transition-state theory on ωB97M-V//r2SCAN+rVV10 predicts that the reaction [C4H9S]* + MoO2Cl2 → Cl* + [C4H9S]MoO2Cl at a full inhibitor layer of butanethiol (bound by BuSH → C4H9S* + H*; 0.7 per nm²) on dried amorphous SiO2, with strained, exposed Si and 1.4 free OH per nm² (1.45 nm² cell, gas at 10 Pa) (remark: not checked against measurements; one patch of a glass that a learned potential made; the slab has a lower form; with estimated vibrations) has a log10 of the net turnover frequency in s⁻¹ at 250 °C, neglecting competing reactions of -5.2, a log10 of the net turnover frequency in s⁻¹ at 400 °C, neglecting competing reactions of -4.2 and a log10 of the net turnover frequency in s⁻¹ at 550 °C, neglecting competing reactions of -3.6.